unsupported 5-cation-layer ZrO₂ (111) slab cleaved from the centrosymmetric orthorhombic Pbcn phase, indexed with a = 5.0 Å, b = 5.6 Å, c = 5.2 Å, coverage of 2 H₂O per 48 Å² on each surface / r2SCAN+rVV10 (remark: not checked against measurements; the Pbcn crystal isn't quite a minimum; it may have no barrier to the lower form; only metastable) / total energy referenced to the bulk monoclinic (P21/c) crystal and isolated H₂O molecules at T = 0 K: 248.5 meV per cation / ΔE above the lowest-energy configuration found for the same film: 73 meV per cation
unsupported 2-cation-layer Hf₀.₅Zr₀.₅O₂ (111) slab cleaved from the monoclinic P21/c phase, 4 H₂O adsorbed on each side of the slab per 49 Å² cell, alternating Hf and Zr cation planes / LDA on r2SCAN+rVV10 geometries (remark: not checked against measurements) / total energy referenced to the bulk monoclinic (P21/c) crystal and isolated H₂O molecules at T = 0 K: -404.7 meV per cation